r²SCAN+rVV10//rev-vdW-DF2 predicts that SiO adsorbed on Ru(10-11) (remark: the same calculation in rev-vdW-DF2 missed its lab check on binding energies) has a harmonic free energy of adsorption at 10 Pa and 200 °C of -2.80 eV, a harmonic free energy of adsorption at 10 Pa and 300 °C of -2.55 eV and a harmonic free energy of adsorption at 10 Pa and 400 °C of -2.30 eV. r²SCAN+rVV10 gives initially bare bixbyite In2O3(111), after replacing 0.6 O per nm² by S (1.78 nm² cell) a vacuum-referenced VBM of the slab's upper half of -6.63 eV and a vacuum-referenced CBM projected on the upper half of the slab of -5.19 eV. TASK on r²SCAN geometries predicts that bulk InAs (F-43m) in which 3.12% of the indium sites are occupied by tin (impurity density 5.6×10²⁰ cm⁻³) (periodic array of neutral dopants, at the undoped r2SCAN+rVV10 lattice, no spin-orbit coupling) (remark: not checked against measurements) has a calculated forbidden energy gap of the dopant-free host of 0.654 eV. r2SCAN predicts that polar o-Hf0.5Zr0.5O2 co-doped on the cation sublattice with Ba (6.25%) and Ta (12.5%) (stress-free, one quasi-random Hf13Zr13Ta4Ba2O64 cell, single domain, axis 1 the long one and 3 along the polarization as counted from fluorite) (remark: not checked against measurements) has a piezoelectric coefficient e33 of -1.63 C/m², a piezoelectric coefficient e31 of -2.85 C/m², a piezoelectric coefficient e32 of -2.30 C/m², a piezoelectric coefficient e15 of -0.42 C/m² and a piezoelectric coefficient e24 of 0.54 C/m². G₀W₀@r²SCAN + r²SCAN+rVV10 relaxation energies predicts that Ga(Mo) in molybdenite (molybdenum disulfide) (space group P63/mmc, no. 194) (remark: a charge may not be stable; a lower state may be missing; a doubtful quasiparticle; not converged with the cell's size; not checked against measurements) has a (2-/3-) charge transition level above the VBM of 1.57 eV. PBEsol ΔSCF on r²SCAN+rVV10 geometries gives a C atom (in CH3S; bonded to 3 H and S) of reacted MeSH (split into CH3S (on Ru) and H (on Ru)) on clean RuAl(110) (coverage 1.00 per nm²) (remark: not checked against measurements; other products may be lower) a core-level C 1s binding-energy shift (relative to C bonded to 3 H and S in gaseous MeSH, after adding the adsorbate-free surface's work function) of -2.38 eV. HSE06 predicts that Hg(Zr) in m-zirconia (net spin 0 μB at charge +2 and 1 μB at charge +1) (remark: the host also self-traps holes; such barriers missed their lab check, and real ones can be far lower) has a hole capture barrier Eb (classical, CCD, initial charge state q = +1) of 0.03 eV and a non-radiative hole-capture barrier by Marcus theory, starting from charge state +1 of 0.04 eV. HSE06 gives a nearest-neighbor C(Si)–C(O) pair in quartz (silica) (space group P3221, no. 154) (charge +1, spin 1/2, about C1 symmetry, nucleus: O with 1 C at 1.28 Å and 1 Si at 1.70 Å, 2.31 Å from the atom with the most spin) a local p-channel spin population (PAW-sphere projection) of 0.040 electrons. HSE06 (relaxed in HSE06) predicts that O-vacancy defect in an a-In-Ga-O film composition of In:Ga = 1:1 (atomic) (180-atom sample no. 2, Fermi level at the conduction band minimum, against ½O2) (remark: a learned potential made the glass; not checked against measurements; corrected for the glass's own relaxation) has a combined formation (lowest) and long-range migration energy, E_f + Eb, in the +2 charge state of 3.44 eV. HSE06 on r²SCAN geometries gives an In atom (bonded to 5 O; 2.91 Å from the defect) at interstitial H (charge -1; as a hydroxyl; nearest metals Ga at 2.4 Å, Zn at 2.6 Å, In at 2.7 Å, Ga at 2.8 Å and In at 2.9 Å) in amorphous multicomponent oxide with In, Ga and Zn cations in a mole ratio of 3:2:1 (remark: such values missed their lab check, which had only other elements; a learned potential made the glass; it may ionize in a larger cell; metals trap two of the electrons, and in HSE06 such forms are almost never as stable as charge +1) a C_Q (e²qQ/h) of ¹¹⁵In of 112 MHz. ωB97M-V//ωB97X-D3(BJ) gives the reactant complex (RC) of the oxidative addition W(CO)5(g) + HCl(g) → WHCl(CO)5(g) (singlet) (remark: not checked against measurements) a H(298 K) − ΣH(free reactants, 298 K) of -61.7 kJ/mol. PBE0-D3(BJ)/SMD//B3LYP-D4 with no outer waters gives the aqueous equilibrium [FeF3(H2O)2]⁻ + F⁻ ⇌ [FeF4]²⁻ + 2 H2O (remark: the same calculation in ωB97M-V/SMD missed its lab check; the method's mean absolute error on like measurements is 8.8 log units) a log10 of the stability constant at 25 °C of 9.7. r2SCAN predicts that an O atom (neighbours Ga at 1.89 Å (which has 4 O), In at 2.25 Å (5 O), In at 2.29 Å (5 O), In at 2.36 Å (5 O); 2.66 Å from the defect) at an O vacancy (charge +2; the missing O was bonded to 1 In, 1 Ga and 1 Zn; nearest metals In at 2.2 Å, Zn at 2.7 Å, Ga at 2.8 Å, Zn at 3.0 Å and Zn at 3.2 Å) in low-density amorphous InGaZnO4 (5.24 g/cm³) (remark: such values missed their lab check; a learned potential made the glass) has a ¹⁷O quadrupolar coupling constant C_Q of -4.40 MHz and a quadrupole asymmetry parameter η of 0.77. B2GP-PLYP-D3(BJ)//ωB97X-D3(BJ) predicts that the gas-phase dissociative ionization e⁻ + AlCl(NHtBu) → Al(NHtBu)⁺ + Cl + 2 e⁻ (remark: not checked against measurements) has a thermochemical reaction threshold ΔE(0 K) of 11.11 eV. r²SCAN+rVV10//rev-vdW-DF2 predicts that HCHO* dissociation to CH2* + O* on the CoAl(110) surface exposing both Al and Co (remark: not checked against measurements; the slab's lower magnetic state isn't used) has an energy of reaction with all species adsorbed separately of -0.65 eV. r²SCAN+rVV10//rev-vdW-DF2 predicts that CH2N(ads) → CH2(ads) + N(ads) on hexagonal MoSi2(10-11) (Si termination) (remark: not checked against measurements) has an energy of reaction with all species adsorbed separately of -0.15 eV. r²SCAN-D4//ωB97X-D3(BJ) predicts that the homogeneous gas-phase ligand metathesis GaF3 + SiH3N(CH3)2 → Ga(N(CH3)2)F2 + SiH3F (remark: not checked against measurements) has a 298 K reaction enthalpy of -57.5 kJ/mol. RPBE gives S substituting for Co at the coincidence interface of B20 CoSi(001) with Ru(0001) (one solute atom per 0.96 nm², matched at 5:15 surface cells, rotated by 11.6°, Ru strained by 2.5% and -1.4%) (remark: the same calculation in r2SCAN missed its lab check; an idealized interface, with no sites tried inside the Ru; the interface was relaxed in a higher electronic state; the host has moments that may be an artifact; the conductor would break within itself first) a free-surface minus interface segregation energy per solute atom (Rice-Wang, negative = embrittling), with the solute on the CoSi fracture surface of -1.67 eV. BEEF-vdW on rescaled rev-vdW-DF2 geometries predicts that substitutional In on one Al site 1.1 Å below the Al-terminated Al3Ti(110) surface (remark: the same calculation in rev-vdW-DF2 missed its lab check on pure metals) has a substitution energy of In for Al (In referenced to gas-phase InH3 minus 3/2 H2, Al to solid Al) of -1.41 eV. r²SCAN+rVV10 predicts that the reaction Mo(NMe2)4 → Mo(NMe2)3* + NMe2* (Mo(NMe2)4 = tetrakis(dimethylamido)molybdenum) at a full inhibitor layer of bis(dimethylamino)dimethylsilane (bound by SiMe2(NMe2)2 → SiC4H12N* + C2H6N*; 1.3 per nm²), less one molecule per cell, on bare W(110) slab (1.48 nm² cell) (remark: not checked against measurements; the inhibitors move aside, over an unknown barrier) has a transition-state energy relative to the separated reactants of -3.03 eV, an activation barrier from the adsorbed state of 0.26 eV, a shift of the transition-state energy by the inhibitor, inhibited less uninhibited surface, each at its best site of 1.78 eV and a reaction energy with the products still adsorbed, referenced to the separated reactants of -3.69 eV. r²SCAN+rVV10 predicts that the reaction [C2H3O2]* + Mo(cht)(CO)3 → [C2H3O2]Mo(cht)(CO)2* + CO (Mo(cht)(CO)3 = tricarbonyl(cycloheptatriene)molybdenum) at a full inhibitor layer of acetic acid (bound by AcOH + OH* → C2H3O2* + H2O; 5.4 per nm²), less one molecule per cell, on amorphous Al2O3 with 7.2×10¹⁴ OH/cm² (1.11 nm² cell) (remark: not checked against measurements; one patch of a glass that a learned potential made; the reference layer relaxed to a lower form; the slab has a lower form) has a reaction energy with the products still adsorbed, referenced to the separated reactants of 0.37 eV and an energy of the separated products relative to the separated reactants of 0.67 eV. transition-state theory on PBEsol with r²SCAN+rVV10's prefactor predicts that a single Mo adatom on Cu(111) with Ge in a quarter of its top layer (remark: not checked against measurements; the added element's arrangement is assumed; only a scale, as the barrier is under 3 kT) has a site-to-site jump frequency per path along the easiest direction at 250 °C of 1.9e+11 s⁻¹ and a site-to-site jump frequency per path along the easiest direction at 400 °C of 3.2e+11 s⁻¹. transition-state theory on ωB97M-V//r²SCAN+rVV10 predicts that the reaction O-H* + AlMe3 → O-AlMe2* + CH4 (AlMe3 = trimethylaluminium) on amorphous HfO2 with 6.7×10¹⁴ OH/cm² (1.19 nm² cell, gas at 10 Pa) (remark: not checked against measurements; one patch of a glass that a learned potential made) has an Arrhenius-form activation energy for release of the gaseous product from the surface at 250 °C of 0.12 eV and a base-10 logarithm of the product desorption rate constant in s⁻¹ at 250 °C of 11.6. r²SCAN+rVV10 gives Ca2TiO4 (space group Pbca, no. 61) (remark: this method missed its lab check) a calculated energy band gap of 2.84 eV.